Calculated properties

crystal	case	functional	remark	ΔE_B(S 2p) relative to S_O (q = 0) [eV]	initial-state S 2p binding-energy shift with respect to the S_O defect with charge 0 [eV]	core-hole screening contribution to the S 2p binding-energy shift with respect to substitutional S_O with charge 0 [eV]
m-HfO2	pair made of Cu at an interstitial site and O-site S (Cu_i–S_O), charge -1, on the O site with 3 Hf at 2.04 to 2.14 Å, atom: S with 4 Hf at 2.38 to 2.69 Å, 1 Cu at 2.49 Å and 7 O at 2.57 to 3.00 Å, part of the defect	r²SCAN ΔSCF	such values missed their lab check, which had only other elements	-0.23	0.01	-0.24